Simulation summary

In3Ni3RuTi (Amm2) / MACE-MPA-0 (machine-learned potential) / ΔE_f: -0.2 eV per atom
In3Pd4 (I4/mmm) / r2SCAN+rVV10 (remark: doubtful: it includes the strain energy of another functional's geometry) / ΔE_f: -0.4 eV per atom
SnPb4Se3Te2 (R-3m) / DFT-PBEsol / ΔE_f: -0.4 eV per atom
Ni2Co3Fe3 (Fmmm) / DFT-PBEsol / ΔE_f: 0.0 eV per atom
VTa2HfC3 (R3m) / PET-OMat-S (machine-learned potential) / ΔE_f: -0.6 eV per atom
Ag5Pt3 (R-3m) / vdW-DF-cx (remark: doubtful: it includes the strain energy of another functional's geometry) / ΔE_f: 0.0 eV per atom
C8H7SbS2 (P21) / N12 (remark: doubtful: it includes the strain energy of another functional's geometry) / ΔE_f: 0.2 eV per atom
TiMoW2Te8 (P3m1) / rev-vdW-DF2 / ΔE_f: -0.2 eV per atom
GeH3Cl (Cmc21) / DFT (LDA) (remark: doubtful: it includes the strain energy of another functional's geometry) / ΔE_f: -0.3 eV per atom
C18H10Cl2O2Se2 (P-1) / MACE-MPA-0+D3(BJ) (machine-learned potential) / ΔE_f: -0.2 eV per atom
V2FeNi3 (P4/mmm) / DFT-HSE06 (remark: doubtful: it includes the strain energy of another functional's geometry) / ΔE_f: -0.1 eV per atom
SnMg2Se4 (I-42m) / DFT-r2SCAN / ΔE_f: -1.0 eV per atom